DFT-HSE06 run on elemental silicon (Si), substitutional chlorine impurity, charge 0, spin 1/2, about C1 symmetry, nucleus: Cl with 1 Si at 2.15 Å, part of the defect, 3.02 Å from the atom with the most spin (remark: may be spin-contaminated; the isotropic part lacks core polarization; in a test radical the isotropic part was over 25% off the all-electron value) finished: ³⁵Cl principal hyperfine coupling constant of smallest magnitude = 8.79 MHz, principal component of A(³⁵Cl) with the second-largest magnitude = 16.1 MHz, largest-magnitude principal value of the ³⁵Cl hyperfine tensor = 30.9 MHz